Computed values

1. Sr2N2Br in C2/c: r2SCAN magnitude of the N quadrupole coupling constant 3.45 MHz, frequency of the uppermost N NQR line 2.75 MHz, principal EFG component Vzz at the Br site 4.31 ×10²¹ V/m², asymmetry parameter of the electric field gradient at Br 0.65, magnitude of the Br quadrupole coupling constant 32.2 MHz, frequency of the uppermost Br NQR line 17.2 MHz
2. Sr2BiAlTe5 (strontium bismuth aluminum telluride) in Cmc2_1: r2SCAN+rVV10 magnitude of the Al quadrupole coupling constant 3.98 MHz, frequency of the uppermost Al NQR line 1.16 MHz
3. Bi2Hg3S2Cl8 in C2/m: r2SCAN+rVV10 magnitude of the S quadrupole coupling constant 14.4 MHz, frequency of the uppermost S NQR line 7.24 MHz
4. KAgMnBr6 (potassium silver manganese bromide) in P312: r2SCAN+U+rVV10 magnitude of the Br quadrupole coupling constant 220 MHz, frequency of the uppermost Br NQR line 120 MHz
5. MgNi2Zn2 intermetallic in P4/mbm: r2SCAN magnitude of the Ni quadrupole coupling constant 5.45 MHz, frequency of the uppermost Ni NQR line 2.75 MHz, principal EFG component Vzz at the Zn site -3.26 ×10²¹ V/m², asymmetry parameter of the electric field gradient at Zn 0.14, magnitude of the Zn quadrupole coupling constant 9.61 MHz, frequency of the uppermost Zn NQR line 2.87 MHz
6. CaMg2Pd2 intermetallic in I4/mmm: r2SCAN magnitude of the Mg quadrupole coupling constant 1.06 MHz, frequency of the uppermost Mg NQR line 0.318 MHz, principal EFG component Vzz at the Pd site -5.11 ×10²¹ V/m², asymmetry parameter of the electric field gradient at Pd 0.00, magnitude of the Pd quadrupole coupling constant 81.6 MHz, frequency of the uppermost Pd NQR line 24.5 MHz
7. C12H11N3OS in P-1: r2SCAN+rVV10 magnitude of the S quadrupole coupling constant 27.2 MHz, frequency of the uppermost S NQR line 14.3 MHz
8. Zn2GeAs4 in Pnma: r2SCAN magnitude of the Ge quadrupole coupling constant 7.73 MHz, frequency of the uppermost Ge NQR line 1.26 MHz
9. CsRuSe2 (cesium ruthenium selenide) in C2/c: r2SCAN+rVV10 magnitude of the Ru quadrupole coupling constant 136 MHz, frequency of the uppermost Ru NQR line 40.9 MHz, principal EFG component Vzz at the Se site -14.3 ×10²¹ V/m², asymmetry parameter of the electric field gradient at Se 0.37
10. MgZnO2 (magnesium zinc oxide) in R-3m: r2SCAN magnitude of the Zn quadrupole coupling constant 1.08 MHz, frequency of the uppermost Zn NQR line 0.323 MHz, principal EFG component Vzz at the O site -0.041 ×10²¹ V/m², asymmetry parameter of the electric field gradient at O 0.00, magnitude of the O quadrupole coupling constant 0.025 MHz, frequency of the uppermost O NQR line 0.008 MHz
11. Pd2NiSi in Cmcm: r2SCAN magnitude of the Ni quadrupole coupling constant 16.4 MHz, frequency of the uppermost Ni NQR line 8.92 MHz, principal EFG component Vzz at the Si site 2.74 ×10²¹ V/m², asymmetry parameter of the electric field gradient at Si 0.69
12. Ti2CuAl intermetallic in P4/mmm: r2SCAN magnitude of the Cu quadrupole coupling constant 19.9 MHz, frequency of the uppermost Cu NQR line 9.97 MHz, principal EFG component Vzz at the Al site -2.17 ×10²¹ V/m², asymmetry parameter of the electric field gradient at Al 0.09, magnitude of the Al quadrupole coupling constant 7.69 MHz, frequency of the uppermost Al NQR line 2.30 MHz